DFT results

Formula  Space group  System  Functional  B-P bond length (most elongated bond of this type) under a tensile strain of 0% [Å]  B-P bond length (most elongated bond of this type) under a tensile strain of 1% [Å]  B-P bond length (most elongated bond of this type) under a tensile strain of 2.5% [Å]  B-P bond length (most elongated bond of this type) under a tensile strain of 3.8% [Å]  B-P bond length (most elongated bond of this type) under a tensile strain of 4.4% [Å]  B-P bond length (most elongated bond of this type) under a tensile strain of 5% [Å]
InP  F-43m  ordered alloy with B on 1 of 8 In sites, neutral In7BP8 cell of symmetry F-43m, in tension along [111], other stresses relaxed  r2SCAN  2.149  2.171  2.219  2.278  2.326  2.414